Calculations on the reaction AlCl3 → AlCl2* + Cl* at a full inhibitor layer of (dimethylamino)trimethylsilane (bound by SiMe3(NMe2) → SiC5H14N* + ½ H2; 2.0 per nm²) on bare Mo(110) (1.54 nm² cell) with r²SCAN+rVV10 (remark: the inhibitors move aside, over an unknown barrier) yield a Bader charge of the reacting Al atom at the transition state of 1.59 e and a Bader charge of the reacting Cl atom at the transition state of -0.77 e.